Simulation summary

| Compound | System | Functional | Remark | χ (bulk CBM, two-surface average) [eV] |
|---|---|---|---|---|
| unsupported 6-cation-layer Hf₀.₅Zr₀.₅O₂ (100) slab cleaved from the antipolar Pbca phase | indexed with a = 10.0 Å, b = 5.2 Å, c = 5.1 Å, alternating Hf/Zr layers, coverage of 1 H₂O per 27 Å² surface cell on each side | r2SCAN+rVV10 | not checked against measurements; sensitive to the arrangement of H; the k-mesh can miss a band edge | 2.50 |